## trigonal yttrium gallium iodide YGaI (P3̄m1, No. 164), structure optimized with r2SCAN
HSE06 results
remark: without dispersion, so weakly bound layers or chains may lie too far apart; its Fermi surface is small, so slight doping could change this greatly
product ρλ of resistivity and mean free path (constant mean free path, along a): 126 ×10⁻¹⁶ Ω m²
product ρλ of resistivity and mean free path (constant mean free path, along c): 385 ×10⁻¹⁶ Ω m²
product ρλ of resistivity and mean free path (constant mean free path, from the conductivity's mean over directions): 163 ×10⁻¹⁶ Ω m²

## cubic perovskite SrNbO₃, structure optimized with r2SCAN
LAK results
product ρλ of resistivity and mean free path (constant mean free path): 14.8 ×10⁻¹⁶ Ω m²

## CaPd2P2 (I4/mmm)
LAK results
remark: not checked against measurements
product ρλ of resistivity and mean free path (constant mean free path, along a): 16.2 ×10⁻¹⁶ Ω m²
product ρλ of resistivity and mean free path (constant mean free path, along c): 9.73 ×10⁻¹⁶ Ω m²
product ρλ of resistivity and mean free path (constant mean free path, averaged over directions): 13.3 ×10⁻¹⁶ Ω m²

## cubic intermetallic Pd₃In (Pm3̄m, No. 221)
LAK results
remark: not checked against measurements
product ρλ of resistivity and mean free path (constant mean free path): 10.4 ×10⁻¹⁶ Ω m²

## BaNi2Al9 (P6/mmm), r2SCAN structure
r²SCAN results
product ρλ of resistivity and mean free path (constant mean free path, along a): 20.1 ×10⁻¹⁶ Ω m²
product ρλ of resistivity and mean free path (constant mean free path, along c): 16.2 ×10⁻¹⁶ Ω m²
product ρλ of resistivity and mean free path (constant mean free path, from the conductivity's mean over directions): 18.6 ×10⁻¹⁶ Ω m²

## LuAlSi (Cmcm), r2SCAN structure, axes a < c < b
r²SCAN results
product ρλ of resistivity and mean free path (constant mean free path, along a): 12.5 ×10⁻¹⁶ Ω m²
product ρλ of resistivity and mean free path (constant mean free path, along b): 30.3 ×10⁻¹⁶ Ω m²
product ρλ of resistivity and mean free path (constant mean free path, along c): 20.5 ×10⁻¹⁶ Ω m²
product ρλ of resistivity and mean free path (constant mean free path, from the conductivity's mean over directions): 18.6 ×10⁻¹⁶ Ω m²

## rhombohedral rhodium thallium sulfide Rh₃Tl₂S₂ (R3̄m, No. 166), structure optimized with r2SCAN
PBEsol results
product ρλ of resistivity and mean free path (constant mean free path, along a): 20.6 ×10⁻¹⁶ Ω m²
product ρλ of resistivity and mean free path (constant mean free path, along c): 16.5 ×10⁻¹⁶ Ω m²
product ρλ of resistivity and mean free path (constant mean free path, from the conductivity's mean over directions): 19.0 ×10⁻¹⁶ Ω m²

## SrPb (Cmcm), r2SCAN structure, axes c < a < b
r²SCAN results
product ρλ of resistivity and mean free path (constant mean free path, along a): 34.6 ×10⁻¹⁶ Ω m²
product ρλ of resistivity and mean free path (constant mean free path, along b): 62.5 ×10⁻¹⁶ Ω m²
product ρλ of resistivity and mean free path (constant mean free path, along c): 27.3 ×10⁻¹⁶ Ω m²
product ρλ of resistivity and mean free path (constant mean free path, from the conductivity's mean over directions): 36.8 ×10⁻¹⁶ Ω m²

## cubic calcium iridium silicide Ca₃Ir₄Si₄ (I4̄3m, No. 217), structure optimized with r2SCAN
HSE06 results
product ρλ of resistivity and mean free path (constant mean free path): 30.9 ×10⁻¹⁶ Ω m²

## tetragonal lanthanum hydride La₂H₅ (I4₁/amd, No. 141), structure optimized with r2SCAN
r²SCAN results
product ρλ of resistivity and mean free path (constant mean free path, along a): 50.9 ×10⁻¹⁶ Ω m²
product ρλ of resistivity and mean free path (constant mean free path, along c): 27.5 ×10⁻¹⁶ Ω m²
product ρλ of resistivity and mean free path (constant mean free path, from the conductivity's mean over directions): 39.7 ×10⁻¹⁶ Ω m²

## rhombohedral calcium molybdenum sulfide CaMo₆S₈ (R3̄, No. 148), structure optimized with r2SCAN
PBEsol results
product ρλ of resistivity and mean free path (constant mean free path, along a): 37.7 ×10⁻¹⁶ Ω m²
product ρλ of resistivity and mean free path (constant mean free path, along c): 29.1 ×10⁻¹⁶ Ω m²
product ρλ of resistivity and mean free path (constant mean free path, from the conductivity's mean over directions): 34.3 ×10⁻¹⁶ Ω m²

## BaPdSn3 (I4mm), r2SCAN structure
PBEsol results
product ρλ of resistivity and mean free path (constant mean free path, along a): 17.3 ×10⁻¹⁶ Ω m²
product ρλ of resistivity and mean free path (constant mean free path, along c): 25.3 ×10⁻¹⁶ Ω m²
product ρλ of resistivity and mean free path (constant mean free path, from the conductivity's mean over directions): 19.3 ×10⁻¹⁶ Ω m²

## ZrNiGa (P-62m)
RPBE results
remark: not checked against measurements; the phonons aren't converged; the lattice has imaginary phonons at 295 K in one or more functionals
product ρλ of resistivity and mean free path (constant mean free path, along a): 187 ×10⁻¹⁶ Ω m²
product ρλ of resistivity and mean free path (constant mean free path, along c): 9.45 ×10⁻¹⁶ Ω m²
product ρλ of resistivity and mean free path (constant mean free path, averaged over directions): 25.7 ×10⁻¹⁶ Ω m²

## Ba2Mg17 (R-3m), r2SCAN structure
r²SCAN results
product ρλ of resistivity and mean free path (constant mean free path, along a): 23.3 ×10⁻¹⁶ Ω m²
product ρλ of resistivity and mean free path (constant mean free path, along c): 19.2 ×10⁻¹⁶ Ω m²
product ρλ of resistivity and mean free path (constant mean free path, from the conductivity's mean over directions): 21.8 ×10⁻¹⁶ Ω m²

## cubic intermetallic LiRuGa₂ (Fm3̄m, No. 225)
r²SCAN+SOC results
remark: not checked against measurements
product ρλ of resistivity and mean free path (constant mean free path): 8.83 ×10⁻¹⁶ Ω m²

## hexagonal intermetallic La₇Ni₃ (P6₃mc, No. 186), structure optimized with r2SCAN
r²SCAN+SOC results
product ρλ of resistivity and mean free path (constant mean free path, along a): 38.0 ×10⁻¹⁶ Ω m²
product ρλ of resistivity and mean free path (constant mean free path, along c): 24.6 ×10⁻¹⁶ Ω m²
product ρλ of resistivity and mean free path (constant mean free path, from the conductivity's mean over directions): 32.2 ×10⁻¹⁶ Ω m²